Calculated properties

Compound; Space group; Method; Remark; Result; expt.
ordered Zr1.5Ti0.5Ge; Fmm2, #42; MACE-MPA-0 (machine-learned potential); -; "arithmetic mean of the Voigt and Reuss shear moduli 67.50 GPa; aggregate Young's modulus Y (VRH) 168.7 GPa; maximum phonon frequency at Γ (simulation cell) 201.4 1/cm; enthalpy of mixing ΔH_mix from the I4/mcm end members Zr2Ge and Ti2Ge 33.68 meV per atom; Hill-averaged Poisson ratio 0.250; polycrystalline longitudinal sound velocity 5.483 km s⁻¹"; -
Ge4Hf3Ni4Zr; Pm, #6; PET-OMat-S (machine-learned potential); -; "arithmetic mean of the Voigt and Reuss shear moduli 59.07 GPa; aggregate Young's modulus Y (VRH) 156.8 GPa; maximum phonon frequency at Γ (simulation cell) 278.9 1/cm; enthalpy of mixing ΔH_mix from the Pnma end members HfNiGe and ZrNiGe 0.120 meV per atom; Hill-averaged Poisson ratio 0.328; polycrystalline longitudinal sound velocity 4.726 km s⁻¹"; -
As2In6NSb3; Cm, #8; PET-MAD-S 1.6 (machine-learned potential); -; "arithmetic mean of the Voigt and Reuss shear moduli 22.30 GPa; aggregate Young's modulus Y (VRH) 58.68 GPa; maximum phonon frequency at Γ (simulation cell) 467.9 1/cm; Hill-averaged Poisson ratio 0.316; polycrystalline longitudinal sound velocity 3.755 km s⁻¹; speed of sound (shear waves, polycrystal) 1.949 km s⁻¹"; -
Cr4N; Fdd2, #43; PET-OMat-S (machine-learned potential); -; "arithmetic mean of the Voigt and Reuss shear moduli 39.91 GPa; aggregate Young's modulus Y (VRH) 113.7 GPa; Hill-averaged Poisson ratio 0.424; polycrystalline longitudinal sound velocity 6.550 km s⁻¹; speed of sound (shear waves, polycrystal) 2.380 km s⁻¹; Debye temperature from elastic constants 367.9 K"; -
CHf2Zr2; C2/m, #12; PET-OMAD-S (machine-learned potential); -; "arithmetic mean of the Voigt and Reuss shear moduli 47.57 GPa; aggregate Young's modulus Y (VRH) 124.0 GPa; Hill-averaged Poisson ratio 0.304; polycrystalline longitudinal sound velocity 4.147 km s⁻¹; speed of sound (shear waves, polycrystal) 2.202 km s⁻¹; Debye temperature from elastic constants 276.2 K"; -
BaAuSbTe3; P21/m; PBEsol; -; "arithmetic mean of the Voigt and Reuss shear moduli 18.21 GPa; aggregate Young's modulus Y (VRH) 46.19 GPa; Hill-averaged Poisson ratio 0.268; polycrystalline longitudinal sound velocity 2.818 km s⁻¹; speed of sound (shear waves, polycrystal) 1.587 km s⁻¹"; -
cubic diamond (carbon); -; LDA; -; "arithmetic mean of the Voigt and Reuss shear moduli 540.4 GPa; aggregate Young's modulus Y (VRH) 1170 GPa; second-order elastic constant C11 1098 GPa; second-order elastic constant C12 150.8 GPa; second-order elastic constant C44 590.2 GPa; Hill-averaged Poisson ratio 0.082"; shear modulus 511.1 GPa (diamond, single crystal, unrelaxed, resolved on {111}<110> slip system, from measured elastic constants), Young's modulus 1000 GPa (diamond, 298 K), C11 1040 GPa (diamond, single crystal, 298 K), C12 125 GPa (cubic, single crystal), C44 576 GPa (diamond, single crystal, 298 K, adiabatic), Poisson's ratio 0.07 (diamond, 298 K)
Ca2Cl2S; R-3m, #166; rVV10; -; "arithmetic mean of the Voigt and Reuss shear moduli 14.94 GPa; aggregate Young's modulus Y (VRH) 37.90 GPa; second-order elastic constant C11 70.09 GPa; second-order elastic constant C12 18.93 GPa; second-order elastic constant C13 13.97 GPa; second-order elastic constant C33 31.26 GPa"; -
AsGaInN; Pmc2_1, #26; PET-OMAD-S (machine-learned potential); -; "arithmetic mean of the Voigt and Reuss shear moduli 40.07 GPa; aggregate Young's modulus Y (VRH) 105.1 GPa; Hill-averaged Poisson ratio 0.311; empirically predicted hardness HV 6.051 GPa; polycrystalline longitudinal sound velocity 4.892 km s⁻¹; speed of sound (shear waves, polycrystal) 2.563 km s⁻¹"; -
ordered PbS0.6Te0.4; R-3m, #166; MACE-MPA-0 (machine-learned potential); -; "arithmetic mean of the Voigt and Reuss shear moduli 21.92 GPa; aggregate Young's modulus Y (VRH) 56.25 GPa; second-order elastic constant C11 71.27 GPa; second-order elastic constant C12 25.49 GPa; second-order elastic constant C13 34.00 GPa; second-order elastic constant C33 59.83 GPa"; -
AlAs2GaNi10; I4/mmm, #139; MACE-MPA-0 (machine-learned potential); -; "arithmetic mean of the Voigt and Reuss shear moduli 64.09 GPa; aggregate Young's modulus Y (VRH) 170.4 GPa; maximum phonon frequency at Γ (simulation cell) 314.2 1/cm; enthalpy of mixing ΔH_mix from the P4/mmm end members Ni5GaAs and Ni5AlAs -0.310 meV per atom; Hill-averaged Poisson ratio 0.329; polycrystalline longitudinal sound velocity 5.595 km s⁻¹"; -
BaBi2CaZn; Cmc2_1, #36; PBEsol; -; "arithmetic mean of the Voigt and Reuss shear moduli 20.63 GPa; aggregate Young's modulus Y (VRH) 51.73 GPa; Hill-averaged Poisson ratio 0.254; polycrystalline longitudinal sound velocity 3.019 km s⁻¹; speed of sound (shear waves, polycrystal) 1.734 km s⁻¹; Debye temperature from elastic constants 180.7 K"; -
PbTi2SnO6; Amm2; r2SCAN; -; "arithmetic mean of the Voigt and Reuss shear moduli 44.00 GPa; aggregate Young's modulus Y (VRH) 110.4 GPa; Hill-averaged Poisson ratio 0.255; polycrystalline longitudinal sound velocity 4.563 km s⁻¹; speed of sound (shear waves, polycrystal) 2.617 km s⁻¹; Debye temperature from elastic constants 364.6 K"; -
CoFeMn2; R3m, #160; MACE-MPA-0 (machine-learned potential); -; "arithmetic mean of the Voigt and Reuss shear moduli 77.17 GPa; aggregate Young's modulus Y (VRH) 198.3 GPa; second-order elastic constant C11 291.1 GPa; second-order elastic constant C12 99.04 GPa; second-order elastic constant C13 63.57 GPa; second-order elastic constant C33 347.1 GPa"; -
BeMn3Se4; P-43m, #215; r2SCAN; not the ground state; "arithmetic mean of the Voigt and Reuss shear moduli 23.09 GPa; aggregate Young's modulus Y (VRH) 61.54 GPa; largest local spin magnetic moment μ_spin 4.455 Bohr magnetons; enthalpy of mixing ΔH_mix from the F-43m end members BeSe and MnSe 28.56 meV per atom; Hill-averaged Poisson ratio 0.333; polycrystalline longitudinal sound velocity 4.609 km s⁻¹"; -
As2PPd8; C2/m, #12; PET-MAD-S 1.6 (machine-learned potential); -; "arithmetic mean of the Voigt and Reuss shear moduli 21.50 GPa; aggregate Young's modulus Y (VRH) 61.45 GPa; Hill-averaged Poisson ratio 0.429; polycrystalline longitudinal sound velocity 4.093 km s⁻¹; speed of sound (shear waves, polycrystal) 1.444 km s⁻¹; Debye temperature from elastic constants 197.7 K"; -
Mn3Fe2Co2; R-3m; MEAM (force field); -; "arithmetic mean of the Voigt and Reuss shear moduli 54.07 GPa; aggregate Young's modulus Y (VRH) 146.3 GPa; second-order elastic constant C11 255.5 GPa; second-order elastic constant C12 126.7 GPa; second-order elastic constant C13 113.8 GPa; second-order elastic constant C33 267.4 GPa"; -
BrClGeI2Rb2; Immm, #71; PET-MAD-S 1.6 (machine-learned potential); -; "arithmetic mean of the Voigt and Reuss shear moduli 7.62 GPa; aggregate Young's modulus Y (VRH) 19.92 GPa; maximum phonon frequency at Γ (simulation cell) 115.3 1/cm; Hill-averaged Poisson ratio 0.307; polycrystalline longitudinal sound velocity 2.670 km s⁻¹; speed of sound (shear waves, polycrystal) 1.408 km s⁻¹"; -
LiAgAlGaS4; I-4; PET-OMAD-S+D3(BJ) (machine-learned potential); -; "arithmetic mean of the Voigt and Reuss shear moduli 20.31 GPa; aggregate Young's modulus Y (VRH) 54.87 GPa; second-order elastic constant C11 79.92 GPa; second-order elastic constant C12 51.31 GPa; second-order elastic constant C13 53.55 GPa; second-order elastic constant C33 75.52 GPa"; -
MoSi4Ti3; Cmc2_1, #36; MACE-MPA-0 (machine-learned potential); -; "arithmetic mean of the Voigt and Reuss shear moduli 82.61 GPa; aggregate Young's modulus Y (VRH) 209.3 GPa; Hill-averaged Poisson ratio 0.267; polycrystalline longitudinal sound velocity 7.181 km s⁻¹; speed of sound (shear waves, polycrystal) 4.048 km s⁻¹; Debye temperature from elastic constants 549.9 K"; -
Mg4Te3S; Amm2; HSE06; doubtful: the cell is unstable against strain in DFT; "arithmetic mean of the Voigt and Reuss shear moduli 7.38 GPa; aggregate Young's modulus Y (VRH) 20.75 GPa; Hill-averaged Poisson ratio 0.406; polycrystalline longitudinal sound velocity 3.731 km s⁻¹; speed of sound (shear waves, polycrystal) 1.486 km s⁻¹; Debye temperature from elastic constants 158.2 K"; -
MnFeNi2; Pmmm; PET-OMat-S (machine-learned potential); "not the ground state; doubtful: it relaxed to a cell whose proportions differ from the given one's by over 8%"; "arithmetic mean of the Voigt and Reuss shear moduli 60.13 GPa; aggregate Young's modulus Y (VRH) 156.1 GPa; Hill-averaged Poisson ratio 0.298; polycrystalline longitudinal sound velocity 5.085 km s⁻¹; speed of sound (shear waves, polycrystal) 2.727 km s⁻¹; Debye temperature from elastic constants 399.2 K"; -
At6Rb2Te; I4/m, #87; PBEsol; -; "arithmetic mean of the Voigt and Reuss shear moduli 4.20 GPa; aggregate Young's modulus Y (VRH) 11.44 GPa; second-order elastic constant C11 24.78 GPa; second-order elastic constant C12 6.06 GPa; second-order elastic constant C13 10.30 GPa"; -
CGe6SiSn4; Cm, #8; PET-MAD-S 1.6 (machine-learned potential); -; "arithmetic mean of the Voigt and Reuss shear moduli 37.26 GPa; aggregate Young's modulus Y (VRH) 93.31 GPa; maximum phonon frequency at Γ (simulation cell) 558.0 1/cm; enthalpy of mixing ΔH_mix from the Imm2 end members Sn2Ge3C and Sn2Ge3Si 4.154 meV per atom; Hill-averaged Poisson ratio 0.252; polycrystalline longitudinal sound velocity 4.525 km s⁻¹"; -
AlAs2B4P2Sb; Imm2, #44; PET-MAD-S 1.6 (machine-learned potential); -; "arithmetic mean of the Voigt and Reuss shear moduli 89.48 GPa; aggregate Young's modulus Y (VRH) 215.8 GPa; maximum phonon frequency at Γ (simulation cell) 743.6 1/cm; Hill-averaged Poisson ratio 0.206; empirically predicted hardness HV 13.51 GPa; polycrystalline longitudinal sound velocity 7.367 km s⁻¹"; -
BaInPtZn; R3m, #160; MACE-MPA-0 (machine-learned potential); -; "arithmetic mean of the Voigt and Reuss shear moduli 20.23 GPa; aggregate Young's modulus Y (VRH) 53.68 GPa; second-order elastic constant C11 90.45 GPa; second-order elastic constant C12 50.10 GPa; second-order elastic constant C13 32.60 GPa; second-order elastic constant C33 65.64 GPa"; -
Ge2Si; C222_1, #20; GFN1-xTB (tight binding); -; "arithmetic mean of the Voigt and Reuss shear moduli 38.73 GPa; aggregate Young's modulus Y (VRH) 95.58 GPa; Hill-averaged Poisson ratio 0.234; empirically predicted hardness HV 5.848 GPa; polycrystalline longitudinal sound velocity 5.015 km s⁻¹; speed of sound (shear waves, polycrystal) 2.955 km s⁻¹"; -
magnesium orthogermanate (Mg2GeO4); Imma, #74; PBEsol; -; "arithmetic mean of the Voigt and Reuss shear moduli 75.96 GPa; aggregate Young's modulus Y (VRH) 195.7 GPa; Hill-averaged Poisson ratio 0.288"; Mg2GeO4 (spinel, Fd-3m): shear modulus 110 GPa (single crystal, 298 K)
Sc6Te2Zn; P-62m, #189; PET-OMat-S (machine-learned potential); -; "arithmetic mean of the Voigt and Reuss shear moduli 35.56 GPa; aggregate Young's modulus Y (VRH) 91.13 GPa; second-order elastic constant C11 114.6 GPa; second-order elastic constant C12 54.06 GPa; second-order elastic constant C13 51.43 GPa; second-order elastic constant C33 88.32 GPa"; -
C2CrMo2; C2/m, #12; MACE-MPA-0 (machine-learned potential); -; "arithmetic mean of the Voigt and Reuss shear moduli 96.46 GPa; aggregate Young's modulus Y (VRH) 252.5 GPa; second-order elastic constant C11 328.9 GPa; second-order elastic constant C12 139.3 GPa; second-order elastic constant C13 162.2 GPa; second-order elastic constant C33 416.4 GPa"; -
IrNiO4; P2/c, #13; PBEsol; doubtful; "arithmetic mean of the Voigt and Reuss shear moduli 96.93 GPa; aggregate Young's modulus Y (VRH) 252.8 GPa; Hill-averaged Poisson ratio 0.304; polycrystalline longitudinal sound velocity 6.146 km s⁻¹; speed of sound (shear waves, polycrystal) 3.261 km s⁻¹; Debye temperature from elastic constants 511.2 K"; -
Hf2N3Y2; C2/m, #12; SevenNet-0 (machine-learned potential); -; "arithmetic mean of the Voigt and Reuss shear moduli 64.62 GPa; aggregate Young's modulus Y (VRH) 171.3 GPa; Hill-averaged Poisson ratio 0.326; polycrystalline longitudinal sound velocity 5.294 km s⁻¹; speed of sound (shear waves, polycrystal) 2.691 km s⁻¹; Debye temperature from elastic constants 361.4 K"; -